{"formula": "Zr₃CN₂", "sg": "Immm, #71", "xc": "HSE", "density of states within about 0.2 eV of the Fermi level [states/eV per atom]": 0.233}
{"formula": "BaBi₂Se₄", "sg": "R-3m, #166", "xc": "rVV10", "lowest optical phonon at the zone centre (negative if imaginary) [cm⁻¹]": 26.74}
{"formula": "Na₂BF₅", "sg": "I4₁/amd, #141", "xc": "PET-MAD-S 1.6 (machine-learned potential)", "formation energy [eV per atom]": -3.1}
{"formula": "TiAuIn", "sg": "F-43m", "xc": "WC", "lowest optical phonon at the zone centre (negative if imaginary) [cm⁻¹]": 173.3}
{"formula": "YAgSSe", "sg": "Cmm2, #35", "case": "+2.25% uniaxial deformation along [010]", "xc": "GGA-PBEsol", "remark": "doubtful", "static dielectric constant": 19}
{"formula": "Cs₂TeO₄", "sg": "I4/mmm, #139", "xc": "r2SCAN+D3(BJ)", "lowest optical phonon at the zone centre (negative if imaginary) [cm⁻¹]": 81.48, "mean electronic relative permittivity": 3.751, "long-wavelength refractive index (mean over directions)": 1.937, "birefringence (extraordinary less ordinary index)": -0.154}
{"formula": "Nb₂Ru₃Co", "sg": "R-3m, #166", "xc": "r2SCAN-L", "density of states within about 0.2 eV of the Fermi level [states/eV per atom]": 1.234}
{"formula": "CdRhNiSn", "sg": "F-43m", "xc": "GGA-PBEsol", "bulk modulus [GPa]": 159}
{"formula": "BaSrAg₄Ge₂Si₂", "sg": "Amm2, #38", "case": "+1.5% equibiaxial strain in (001)", "xc": "HSE", "volume [Å³ per atom]": 22}
{"formula": "ordered In₀.₅Al₀.₅Sb", "sg": "I-42d, #122", "xc": "r²SCAN", "energy relative to the P-4m2 structure [meV/atom]": -10.38}
{"formula": "Mg₃BN₃", "sg": "P6₃/m, #176", "xc": "PET-OMat-S (machine-learned potential)", "shear modulus (Hill average) [GPa]": 85.98, "Young's modulus (Hill average) [GPa]": 211.2, "energy relative to the P4/mmm structure [meV/atom]": -21.85, "Poisson's ratio (Hill average)": 0.228, "longitudinal speed of sound in a polycrystal [km/s]": 9.198, "transverse speed of sound in a polycrystal [km/s]": 5.459}
{"formula": "Zr3TiBi2As2", "sg": "P3m1", "xc": "GGA-PBEsol", "volume [Å³ per atom]": 22}